Computed values

harmonic transition-state theory on RPBE//rev-vdW-DF2 gives CH3CHCH2* → CH2CHCH2* + H* on the Al-terminated NiAl(100) surface a log10(k_f/s⁻¹) at 200 °C of 2.8, a log10(k_f/s⁻¹) at 300 °C of 4.6, a log10(k_f/s⁻¹) at 400 °C of 5.8, a log₁₀(k_−1/s⁻¹), reverse step, per site with θ = 1 for each reacting adsorbate, T = 300 °C of 2.5 and a log10 of the probability of reaction per surface impingement from the gas at 300 °C of -4.4.

harmonic transition-state theory on RPBE//rev-vdW-DF2 gives breakdown of Al(CH3)Cl already adsorbed on rhodium (100) into AlCl* and CH3* (remark: the saddle is mainly another motion than the bond's breaking) a log10(k_f/s⁻¹) at 200 °C of 8.2, a log10(k_f/s⁻¹) at 300 °C of 8.8, a log10(k_f/s⁻¹) at 400 °C of 9.2 and a log₁₀(k_−1/s⁻¹), reverse step, per site with θ = 1 for each reacting adsorbate, T = 300 °C of 5.2.

harmonic transition-state theory on r2SCAN+rVV10//rev-vdW-DF2 predicts that the reaction Mo((CH3)3CN)2(N(CH3)2)2* → Mo((CH3)3CN)2(N(CH3)2)* + N(CH3)2* on Mo(321) precovered with 5.4 CO per nm² (surface cell area 1.67 nm²) (remark: the same calculation in rev-vdW-DF2 missed its lab check on clean surfaces' barriers; the barrier may be far too high, as the path may not begin at the reactant's lowest pose; may be too fast, as any rise to the separated fragments isn't counted) has a log10(k_f/s⁻¹) at 200 °C of 5.5, a log10(k_f/s⁻¹) at 300 °C of 6.5, a log10(k_f/s⁻¹) at 400 °C of 7.3 and a decadic logarithm of the reactive sticking coefficient at 300 °C in the absence of blocking by the layer of 0.0.

harmonic transition-state theory on optB88-vdW//rev-vdW-DF2 gives the reaction Al(EtCp)(CH3)* → Al(EtCp)* + CH3* on Al/Ru-terminated RuAl(110) (remark: the same calculation in rev-vdW-DF2 missed its lab check on barriers; an adsorbate's ring lies on the surface, and has nearly left its metal) a log10(k_f/s⁻¹) at 200 °C of 6.1, a log10(k_f/s⁻¹) at 300 °C of 7.1 and a log10(k_f/s⁻¹) at 400 °C of 7.8.

harmonic transition-state theory on r2SCAN+rVV10//rev-vdW-DF2 predicts that adsorbed Ru(chd)(CO)3 → adsorbed Ru(cyclo[CH2CHCHCHCHCH])(CO)3 + adsorbed H on Ru(10-15) pre-covered by CO at 5.9 nm⁻² (1.69 nm² cell, chd: 1,3-cyclohexadiene) (remark: the same calculation in rev-vdW-DF2 missed its lab check on clean surfaces' barriers; the barrier may be far too high, as the path may not begin at the reactant's lowest pose) has a log10(k_f/s⁻¹) at 200 °C of -1.1, a log10(k_f/s⁻¹) at 300 °C of 1.5 and a log10(k_f/s⁻¹) at 400 °C of 3.3.

harmonic transition-state theory on RPBE//rev-vdW-DF2 predicts that CH3NCH2* → CH3NCH* + H* on the Al-terminated Ni2Al3(10-11) surface has a log10(k_f/s⁻¹) at 200 °C of 8.1, a log10(k_f/s⁻¹) at 300 °C of 9.1, a log10(k_f/s⁻¹) at 400 °C of 9.8, a log₁₀(k_−1/s⁻¹), reverse step, per site with θ = 1 for each reacting adsorbate, T = 300 °C of 8.5 and a log10 of the probability of reaction per surface impingement from the gas at 300 °C of 0.0.

harmonic transition-state theory on rev-vdW-DF2 gives the dissociation of adsorbed CF2O into adsorbed CFO and F on Ir(100) (remark: this method missed its lab check on barriers) a log10(k_f/s⁻¹) at 200 °C of 11.8, a log10(k_f/s⁻¹) at 300 °C of 11.9, a log10(k_f/s⁻¹) at 400 °C of 12.0, a log₁₀(k_−1/s⁻¹), reverse step, per site with θ = 1 for each reacting adsorbate, T = 300 °C of 4.0 and a log10 of the probability of reaction per surface impingement from the gas at 300 °C of -0.1.

harmonic transition-state theory on optB88-vdW//rev-vdW-DF2 predicts that the reaction Si2Cl6* → 2 SiCl3* on Ni/Si-terminated NiSi(111) precovered with 6.9 CO per nm² (surface cell area 1.16 nm²) (remark: the same calculation in rev-vdW-DF2 missed its lab check on clean surfaces' barriers; the surface itself rearranges; only an estimate, as no saddle converged; may be too fast, as any rise to the separated fragments isn't counted) has a log10(k_f/s⁻¹) at 200 °C of -14.6, a log10(k_f/s⁻¹) at 300 °C of -9.9, a log10(k_f/s⁻¹) at 400 °C of -6.6 and a decadic logarithm of the reactive sticking coefficient at 300 °C in the absence of blocking by the layer of -20.3.

harmonic transition-state theory on r2SCAN+rVV10//rev-vdW-DF2 predicts that the Langmuir–Hinshelwood step MoI4* + Si* → MoI3* + SiI* on Si-precovered (17.7 Si per nm²), Si-terminated Mo3Si(110) (surface cell area 1.35 nm²) (remark: the same calculation in rev-vdW-DF2 missed its lab check on clean surfaces' barriers; the surface itself rearranges; the search may have missed a lower arrangement of the layer; the path may rise further; only an estimate, as no saddle converged) has a log₁₀(k_1/s⁻¹), forward step, per site with θ = 1 for each adsorbed reactant, T = 200 °C of 5.3, a log₁₀(k_1/s⁻¹), forward step, per site with θ = 1 for each adsorbed reactant, T = 300 °C of 6.6, a log₁₀(k_1/s⁻¹), forward step, per site with θ = 1 for each adsorbed reactant, T = 400 °C of 7.5 and a log₁₀(k_−1/s⁻¹), reverse step, per site with θ = 1 for each reacting adsorbate, T = 300 °C of -7.4.

harmonic transition-state theory on r2SCAN+rVV10//rev-vdW-DF2 gives the dissociation of adsorbed SiH3N(CH3)2 into adsorbed SiH2N(CH3)2 and H on Mo-covered, Si-terminated tetragonal MoSi2(112) (19.4 Mo nm⁻²) (surface cell area 1.24 nm²) (remark: the same calculation in rev-vdW-DF2 missed its lab check on clean surfaces' barriers; the surface itself rearranges; the layer rearranges into a lower form than its reference; an adsorbed state may be short-lived; it may split as it lands; the barrier may be far too high, as the top wasn't joined to the reactant; no saddle, as the path falls straight to the products; may be too fast, as any rise to the separated fragments isn't counted; further bonds break past the saddle) a log10(k_f/s⁻¹) at 200 °C of 9.8, a log10(k_f/s⁻¹) at 300 °C of 10.4 and a log10(k_f/s⁻¹) at 400 °C of 10.8.